Simulation summary

tetragonal LaCuV2O7Cl in #123, using the LaCuTa2O7Cl cell parameters
functional: PBEsol+DMFT
largest lasting moment of a d shell in the paramagnet: 0.920 μB
largest instantaneous moment of a d shell: 1.460 μB

orthorhombic ordered Hf0.125Zr0.125Ti0.75N in #69
functional: PBEsol+DMFT
largest lasting moment of a d shell in the paramagnet: 0.104 μB
largest instantaneous moment of a d shell: 1.443 μB
mass enhancement of the quasiparticles: 1.185

cubic MnAl (manganese aluminum) in #221, (110) biaxial strain, ε = -0.5%
functional: PBEsol+DMFT
largest lasting moment of a d shell in the paramagnet: 2.398 μB
largest instantaneous moment of a d shell: 2.855 μB

tetragonal MnCu3Zn4 in #123, (100) biaxial strain, ε = +1.5%
functional: PBEsol+DMFT
largest lasting moment of a d shell in the paramagnet: 2.711 μB
largest instantaneous moment of a d shell: 3.041 μB

tetragonal Pb2MnNSb in #123
functional: PBEsol+DMFT
remark: not the ground state
largest lasting moment of a d shell in the paramagnet: 4.123 μB
largest instantaneous moment of a d shell: 4.215 μB

Sc4Ru in R-3m
functional: PBEsol+DMFT
largest lasting moment of a d shell in the paramagnet: 0.027 μB
largest instantaneous moment of a d shell: 1.453 μB
mass enhancement of the quasiparticles: 1.008

rhombohedral FeCuSbAsS6 in #146
functional: PBEsol+DMFT
largest lasting moment of a d shell in the paramagnet: 0.391 μB
largest instantaneous moment of a d shell: 1.634 μB
mass enhancement of the quasiparticles: 1.206

hexagonal close-packed titanium, shear strain of +6.75% between the [0001] and [11-20] directions
functional: PBEsol+DMFT
largest lasting moment of a d shell in the paramagnet: 0.143 μB
largest instantaneous moment of a d shell: 1.681 μB
mass enhancement of the quasiparticles: 1.216

Mn5Ga2Ge in I-4m2, +2% biaxial strain in the (001) plane
functional: PBEsol+DMFT
remark: not the ground state; doubtful: the result may owe much to the strain of another method's geometry
largest lasting moment of a d shell in the paramagnet: 2.436 μB
largest instantaneous moment of a d shell: 2.917 μB

Rh2CoPtAl4 in R-3m, +2% biaxial strain in the (0001) plane
functional: PBEsol+DMFT
largest lasting moment of a d shell in the paramagnet: 0.637 μB
largest instantaneous moment of a d shell: 1.427 μB
mass enhancement of the quasiparticles: 1.697

orthorhombic Sc2TaFe2 in #65
functional: PBEsol+DMFT
largest lasting moment of a d shell in the paramagnet: 0.175 μB
largest instantaneous moment of a d shell: 1.682 μB
mass enhancement of the quasiparticles: 1.145

tetragonal VMn2Ge in #123, using the VMn2Si cell parameters
functional: PBEsol+DMFT
largest lasting moment of a d shell in the paramagnet: 0.452 μB
largest instantaneous moment of a d shell: 1.907 μB
mass enhancement of the quasiparticles: 1.580

tetragonal Ni6InGaN in #131
functional: PBEsol+DMFT
largest lasting moment of a d shell in the paramagnet: 0.070 μB
largest instantaneous moment of a d shell: 1.034 μB
mass enhancement of the quasiparticles: 1.443

TiIrCuAl5 in P3m1, +1% biaxial strain in the (0001) plane
functional: PBEsol+DMFT
largest lasting moment of a d shell in the paramagnet: 0.262 μB
largest instantaneous moment of a d shell: 1.696 μB
mass enhancement of the quasiparticles: 1.135

orthorhombic Nb2WReSe8 in #25
functional: PBEsol+DMFT
largest lasting moment of a d shell in the paramagnet: 0.243 μB
largest instantaneous moment of a d shell: 1.713 μB
mass enhancement of the quasiparticles: 1.112

hexagonal Ba2PdNiSb2 in #187, (0001) biaxial strain, ε = -1.2%
functional: PBEsol+DMFT
largest lasting moment of a d shell in the paramagnet: 0.404 μB
largest instantaneous moment of a d shell: 0.979 μB
mass enhancement of the quasiparticles: 2.036

Ca2MnO4 in I4/mmm
functional: PBEsol+DMFT
remark: not the ground state
largest lasting moment of a d shell in the paramagnet: 2.887 μB
largest instantaneous moment of a d shell: 3.097 μB

orthorhombic Zr2Ti4FeAs2 in #38
functional: PBEsol+DMFT
largest lasting moment of a d shell in the paramagnet: 0.235 μB
largest instantaneous moment of a d shell: 1.747 μB
mass enhancement of the quasiparticles: 1.225

1T-molybdenum diselenide
functional: PBEsol+DMFT
largest lasting moment of a d shell in the paramagnet: 0.091 μB
largest instantaneous moment of a d shell: 1.783 μB
mass enhancement of the quasiparticles: 1.103

monoclinic Ca2V3O8 in #12, (001) biaxial strain, ε = +1.5%
functional: PBEsol+DMFT
largest lasting moment of a d shell in the paramagnet: 0.995 μB
largest instantaneous moment of a d shell: 1.564 μB

cubic quadruple perovskite LaMn7O12, under an applied pressure of 6 GPa
functional: PBEsol+DMFT
largest lasting moment of a d shell in the paramagnet: 3.951 μB
largest instantaneous moment of a d shell: 4.029 μB

tetragonal MnFeCoPt in #119
functional: PBEsol+DMFT
remark: not the ground state
largest lasting moment of a d shell in the paramagnet: 2.442 μB
largest instantaneous moment of a d shell: 2.993 μB

tetragonal CrCo12Sn3 in #123
functional: PBEsol+DMFT
largest lasting moment of a d shell in the paramagnet: 0.723 μB
largest instantaneous moment of a d shell: 2.040 μB
mass enhancement of the quasiparticles: 2.082

orthorhombic Fe2CoPt3 in #65, under an applied pressure of 10 GPa
functional: PBEsol+DMFT
largest lasting moment of a d shell in the paramagnet: 2.633 μB
largest instantaneous moment of a d shell: 2.848 μB

cubic Mo4Ag3O12 in #204
functional: PBEsol+DMFT
largest lasting moment of a d shell in the paramagnet: 0.119 μB
largest instantaneous moment of a d shell: 1.605 μB
mass enhancement of the quasiparticles: 1.145

RuAl2B2 in P4/mbm
functional: PBEsol+DMFT
largest lasting moment of a d shell in the paramagnet: 0.035 μB
largest instantaneous moment of a d shell: 1.407 μB
mass enhancement of the quasiparticles: 1.049

WNi4 in I4/m, on the lattice of MnNi4
functional: PBEsol+DMFT
largest lasting moment of a d shell in the paramagnet: 0.077 μB
largest instantaneous moment of a d shell: 1.037 μB
mass enhancement of the quasiparticles: 1.336

tetragonal NbMoAl6 in #123, -4.5% uniaxial deformation along [001]
functional: PBEsol+DMFT
largest lasting moment of a d shell in the paramagnet: 0.510 μB
largest instantaneous moment of a d shell: 1.756 μB
mass enhancement of the quasiparticles: 1.541

tetragonal Ni3FeS4 in #121
functional: PBEsol+DMFT
largest lasting moment of a d shell in the paramagnet: 0.666 μB
largest instantaneous moment of a d shell: 1.969 μB
mass enhancement of the quasiparticles: 1.536

MoSn2S2Se4 in P3m1, at 3 GPa
functional: PBEsol+DMFT
largest lasting moment of a d shell in the paramagnet: 0.374 μB
largest instantaneous moment of a d shell: 1.915 μB
mass enhancement of the quasiparticles: 1.312

tetragonal Fe2WCSn in #123, (001) biaxial strain, ε = -2%
functional: PBEsol+DMFT
largest lasting moment of a d shell in the paramagnet: 1.245 μB
largest instantaneous moment of a d shell: 2.007 μB
mass enhancement of the quasiparticles: 3.298

tetragonal Pt2Pd8MgInGe2 in #139, +3.6% equibiaxial strain in (001), other strain components zero
functional: PBEsol+DMFT
largest lasting moment of a d shell in the paramagnet: 0.022 μB
largest instantaneous moment of a d shell: 0.687 μB
mass enhancement of the quasiparticles: 1.020